MoP2 in P6/mmm, no. 191 was studied in r2SCAN meta-GGA, where its formation energy per atom equals 0.59 eV/atom.
Within DFT (PBEsol), MgCd2Te3 in I-4m2, no. 119 is found to have a formation energy per atom of -0.52 eV/atom.
MoTi2N3 in I4/mmm, no. 139 was studied in DFT (PBE) (remark: doubtful: it includes the strain energy of another functional's geometry), where its formation energy per atom equals -1.23 eV/atom.
Within DFT (PBE), HfNb3B8 in P6/mmm, no. 191 is found to have a formation energy per atom of -0.80 eV/atom.
Ga2PSb in P-4m2 was studied in DFT-LDA, where its formation energy per atom equals -0.20 eV/atom.
Within r2SCAN meta-GGA, GaScAl2N4 in R-3m (remark: doubtful: it includes the strain energy of another functional's geometry) is found to have a formation energy per atom of -1.29 eV/atom.
BaPd2P2 in I4/mmm, no. 139 was studied in MS2 (remark: doubtful: it includes the strain energy of another functional's geometry), where its formation energy per atom equals -0.67 eV/atom.
Within DFT (PBEsol), NbRuAl2 in I-4m2, no. 119 is found to have a formation energy per atom of -0.35 eV/atom.